DFT results

hydroxylated monoclinic HfO2(-111), with 2.3 terminal OH and 2.3 bridging OH per nm², band of the torsion of OH bonded to Hf (3 modes per cell), 1.3 nm² cell
functional: DFT (PBEsol)
remark: not checked against measurements
IR intensity per cell from the dynamic dipole normal to the surface: 150 km/mol

α-cristobalite SiO2(101) with 4.9 single silanols per nm², band of the Si-O stretch of OH bonded to Si (mixed with the motion of the slab's own bonds; one mode per cell) at the reacting site after the step Mo(CO)6 → Mo(CO)5* + CO, 1.6 nm² cell
functional: DFT (PBEsol)
remark: not checked against measurements; the product may have lower forms
IR intensity per cell from the dynamic dipole normal to the surface: 43 km/mol

otherwise uncovered (001) face of silicon in its 2×1 reconstruction, band of the Si-Si stretch of SiH bonded to Ge and two Si (mixed with the motion of the slab's own bonds; one mode per cell) at the reacting site after the step SiH2* → SiH* + H* (bridging neighbouring atoms of two dimers in one row (Si and Ge)), 2.4 nm² surface cell
functional: r²SCAN+rVV10
remark: not checked against measurements; this method's intensities are noisy on Si and Ge, and weak ones by twofold or more; the product may have lower forms
IR intensity per cell from the dynamic dipole normal to the surface: 0.0 km/mol

H-terminated 4H-SiC(0001) with bilayer steps, band of the C-H stretch of CH bonded to three Si (one mode per cell) at the reacting site before the step H* + H* → H2(g) (at an atom of a step's edge and the lower terrace's nearest (C-H and Si-H); with very narrow terraces), 2.6 nm² surface cell
functional: r²SCAN+rVV10
remark: not checked against measurements
IR intensity per cell from the dynamic dipole normal to the surface: 0.0 km/mol

AlN(10-10) with 1 ML NH2 atop surface Al and 1 ML H atop surface N (one per site), band of the N-H stretch of weakly hydrogen-bonded NH bonded to three Al (2 modes per cell) at the reacting site before the step N-H* + HfCl4 → N-HfCl3* + HCl, 0.9 nm² surface cell
functional: r²SCAN+rVV10
remark: not checked against measurements
IR intensity per cell from the dynamic dipole normal to the surface: 33 km/mol

β-Si3N4(0001) with 6.0 NH2/nm² and 6.0 NH/nm², band of the antisymmetric C-H stretch of CH3 bonded to N (2 modes per cell) at the reacting site after the step N-H* + SiMe3(NMe2) → N-SiMe2(NMe2)* + CH4, 1.5 nm² surface cell
functional: r²SCAN+rVV10
remark: not checked against measurements; the product may have lower forms
IR intensity per cell from the dynamic dipole normal to the surface: 5.3 km/mol

Ge(100)-(2×1), with one H on each dimer atom, band of the C-H stretch of CH2 bonded to C and N (the higher in wavenumber of 2 such; one mode per cell) at the reacting site after the step Ge-H* + Hf(NEtMe)4 → Ge-Hf(NEtMe)3* + HNEtMe, 1.3 nm² cell
functional: DFT (PBEsol)
remark: not checked against measurements; the product may have lower forms
IR intensity per cell from the dynamic dipole normal to the surface: 0.0 km/mol

clean Ru(0001), band of the Mo-F stretch of F bonded to Mo and Ru (mixed with the skeletal bend at Ru bonded to F, Mo and 9 Ru; one mode per cell) at the reacting site after the step MoF6 → MoF5* + F*, 1.0 nm² surface cell
functional: DFT (PBEsol)
remark: not checked against measurements; the product may have lower forms
IR intensity per cell from the dynamic dipole normal to the surface: 7.9 km/mol

hydroxylated wurtzite ZnO(0001), with 5.6 bridging OH per nm², band of the O-H stretch of OH bonded to Mo and Zn (one mode per cell) at the reacting site after the step O-H* + MoO2Cl2 → O-MoO2Cl* + HCl, 1.1 nm² cell
functional: DFT (PBEsol)
remark: not checked against measurements; the slab has an unscreened polarization field; the product may have lower forms; rough, from few k-points
total in-plane IR intensity per cell (both components added): 83 km/mol

hydroxylated α-Al2O3(0001), with 15.3 bridging OH per nm², band of the O-H stretch of hydrogen-bonded OH bonded to two Al and Hf (one mode per cell) at the reacting site after the step O-H* + Hf(OMe)4 → O-Hf(OMe)3* + MeOH, 1.4 nm² cell
functional: DFT (PBEsol)
remark: not checked against measurements; the product may have lower forms
IR intensity per cell from the dynamic dipole normal to the surface: 0.4 km/mol